Computed values

Mn2TcF6 [P-31m] / r2SCAN+U / largest local moment 4.26 μB / saturation magnetic polarisation Js 0.46 T / ferromagnetic stabilization energy relative to the lowest competing magnetic order -39 meV per magnetic atom